Al1 Ba1 Ge1 [P-6m2, #187], (0001) surface, half a plane of Ba termination above AlGe by r2SCAN → work function Φ 2.05 eV
EuNiSi2 [Cmcm], (010) surface, ending in Eu over Si by r2SCAN → work function Φ 1.97 eV
Al2 Ga9 Y3 [Immm, #71], (011) surface, half a plane of Ga termination above Ga and Y by r2SCAN → work function Φ 4.25 eV
Al2 In1 Pd3 Y3 [Amm2, #38], (010) surface, Al termination above YPdIn by r2SCAN → work function Φ 4.07 eV
Pd2 Pr1 Si2 [I4/mmm, #139], (103) surface, Pd termination above Si by r2SCAN → work function Φ 3.88 eV
Pd2 Si3 Y3 [Cmcm, #63], (100) surface, Pd2 Si3 Y3 termination above Pd2 Si3 Y3 by r2SCAN → work function Φ 3.83 eV
CeAu4Si2 [Cmmm], (010) surface, ending in 2 Au over Si by r2SCAN → work function Φ 4.27 eV
Ba1 Nb7 O9 [P4/mmm, #123], (101) surface, Nb2O2 termination above NbO by r2SCAN → work function Φ 2.83 eV